First-principles data

Q: What does SevenNet-l3i5 (machine-learned potential) give for a neutral carbon-site vacancy (v(C)) (next to 3 Ta and 3 V) in Ta2VC3 in P-3m1 (24-atom cell, from the pure elements)?
A: The formation energy E_f is 0.41 eV.

Q: What does r2SCAN+rVV10 give for a neutral O vacancy (site 3 of 3) in Ruddlesden–Popper Sr3Ti2O7 in I4/mmm (48-atom cell, from the pure elements) (remark: doubtful: it includes the strain energy of another functional's geometry)?
A: The formation energy E_f is 5.78 eV.

Q: What does SevenNet-0 (machine-learned potential) give for a neutral B interstitial in Al5BN6 in R3 (48-atom cell, from the pure elements)?
A: The formation energy E_f is 2.20 eV.

Q: What does DFT (PBEsol) give for a neutral silicon-site vacancy (V(Si)) (site 2 of 2) in GeSi3O8 in C2/m (36-atom cell, from the pure elements)?
A: The formation energy E_f is 14.51 eV.

Q: What does optB88-vdW give for a neutral Ga-on-Al antisite (site 2 of 2) in InGaAl2O6 in R3 (40-atom cell, from the pure elements) (remark: doubtful: it includes the strain energy of another functional's geometry)?
A: The formation energy E_f is 3.51 eV.

Q: What does DFT (PBE) give for a neutral nitrogen-site vacancy (V(N)) (next to 6 Hf) in Hf3NbN4 in Pm-3m (32-atom cell, from the pure elements)?
A: The formation energy E_f is 3.12 eV.

Task: estimate the DFT-LDA result for a neutral Si vacancy in Ge5Si in Cm (30-atom cell, Ge-rich) (remark: doubtful: it includes the strain energy of another functional's geometry).
Answer: formation energy E_f 3.37 eV

Q: What does DFT (r2SCAN) give for a neutral O interstitial in Ag in Fm-3m (27-atom cell, from the pure elements)?
A: The formation energy E_f is 0.25 eV.

Q: What does PET-OMat-S (machine-learned potential) give for a neutral gallium-on-aluminum antisite defect (Ga(Al)) in GaAlP2 in R3m (28-atom cell, from the pure elements)?
A: The formation energy E_f is 0.17 eV.

Q: What does revPBE+D3(BJ) give for a neutral Sb-on-P antisite in Al4PAs2Sb in Pmm2 (32-atom cell, from the pure elements) (remark: doubtful: it includes the strain energy of another functional's geometry)?
A: The formation energy E_f is 1.02 eV.

Q: What does DFT (PBE) give for a neutral La-on-Ga antisite in La2GaAl2As in Imm2 (30-atom cell, from the pure elements) (remark: doubtful: it includes the strain energy of another functional's geometry)?
A: The formation energy E_f is 4.10 eV.

Task: estimate the PET-OMat-S (machine-learned potential) result for a neutral Ni-on-Ti antisite in NiTi2 in Fm-3m (24-atom cell, Ni-rich).
Answer: formation energy E_f -0.41 eV

Q: What does DFT (PBEsol) give for neutral oxygen at an interstitial site (O(i)) in TaNbCo6 in P-6m2 (24-atom cell, from the pure elements)?
A: The formation energy E_f is -1.02 eV.

Task: estimate the DFT (PBE) result for a neutral oxygen-site vacancy (V(O)) (next to 1 Mn and 2 Si) in MnSiO4 in Cmmm (36-atom cell, from the pure elements).
Answer: formation energy E_f 3.15 eV

Task: estimate the SevenNet-0 (machine-learned potential) result for a neutral aluminum-site vacancy (V(Al)) (site 3 of 3) in GaAl3O6 in Cm (30-atom cell, from the pure elements).
Answer: formation energy E_f 12.28 eV

Task: estimate the DFT (PBEsol) result for a neutral tellurium-site vacancy (V(Te)) (site 3 of 4) in WMoSe2Te2 in P3m1 (36-atom cell, from the pure elements) (remark: doubtful: it includes the strain energy of another functional's geometry).
Answer: formation energy E_f 2.13 eV